Task: estimate the r2SCAN+rVV10 result for Sr3SbBr3 [Pm-3m].
Answer: mean atomic volume 37.3 A^3/atom

Task: estimate the r2SCAN+rVV10 result for CoPtSe4 [P2/m].
Answer: calculated energy gap 0.00 eV